First-principles data

N2SnTi (R-3m), at 15 GPa by PBE => mean carrier speed at the Fermi energy 2.717 10⁵ m/s
AgTl (P4/mmm), on the lattice of AgCd by RPBE (remark: doubtful) => mean carrier speed at the Fermi energy 11.76 10⁵ m/s